First-principles data

HSE06 (partly with r²SCAN force constants) + T-matrix and Boltzmann transport gives the point defect As_{i} in 4H-SiC [P6_3mc, No. 186] (4H, neutral, total moment 1 μ_B, 1×10²⁰ defects per cm³) (remark: the same calculation in r2SCAN missed its lab check; leaves out scattering by the defect's spin or reorientation; from a small supercell, whose images affect the defect strongly) a mean phonon relaxation rate due to defect scattering at 2 THz of 1.3 ns⁻¹, a mean phonon relaxation rate due to defect scattering at 3 THz of 9.6 ns⁻¹, a mean phonon relaxation rate due to defect scattering at 4 THz of 79 ns⁻¹, a mean phonon relaxation rate due to defect scattering at 6 THz of 360 ns⁻¹, a mean phonon relaxation rate due to defect scattering at 8 THz of 210 ns⁻¹ and a mean phonon relaxation rate due to defect scattering at 12 THz of 150 ns⁻¹.
r²SCAN + T-matrix and Boltzmann transport predicts that the point defect B_{i} in ZnInGaO4 [R3m, No. 160] (ordered approximant, net defect charge +3 e, 1×10²⁶ defects/m³, e-ph scattering omitted) (remark: this method missed its lab check on dopants that give free carriers; the defect's scattering is probably a little low; the real, disordered material conducts heat much less well) has a mean phonon relaxation rate due to defect scattering at 0.5 THz of 0.21 ns⁻¹, a mean phonon relaxation rate due to defect scattering at 1 THz of 4.8 ns⁻¹, a mean phonon relaxation rate due to defect scattering at 1.5 THz of 53 ns⁻¹, a mean phonon relaxation rate due to defect scattering at 2 THz of 190 ns⁻¹, a mean phonon relaxation rate due to defect scattering at 3 THz of 120 ns⁻¹ and a mean phonon relaxation rate due to defect scattering at 4 THz of 140 ns⁻¹.